Calculated properties

At the r²SCAN level, the (10-10) face of intermetallic MgYAl [P-62m, hexagonal] (6.3 Å thick film) shows a ⟨dNN⟩ of 2.876 Å, a slab thickness between the outermost nuclei of 4.880 Å and a smallest interatomic separation of 2.800 Å.
At the r²SCAN level, the (110) face of niobium telluride (Nb5Te4) [I4/m, tetragonal] (7.3 Å thick film) shows a ⟨dNN⟩ of 2.791 Å, a slab thickness between the outermost nuclei of 5.299 Å and a smallest interatomic separation of 2.678 Å.
According to PBEsol, the (100) face of USiS [P4/nmm, tetragonal] (3.7 Å thick film) has a ⟨dNN⟩ of 2.512 Å, a slab thickness between the outermost nuclei of 3.588 Å and a smallest interatomic separation of 2.255 Å.
At the r²SCAN level, the (100) face of intermetallic Fe3Co [P4/nmm, tetragonal] (7.0 Å thick film) shows a ⟨dNN⟩ of 2.417 Å, a slab thickness between the outermost nuclei of 5.606 Å and a smallest interatomic separation of 2.367 Å.